{"formula": "Ti3Ag2", "sg": "I4/mmm", "case": "(001) surface", "xc": "DFT (r2SCAN)", "workfunction [eV]": 4.17}
{"formula": "hexagonal Zr6CoAs2 (zirconium cobalt arsenide)", "sg": "P-62m", "case": "(10-10) surface plane, without spin polarization", "xc": "DFT (r2SCAN)", "surface energy σ [J m-2]": 1.62}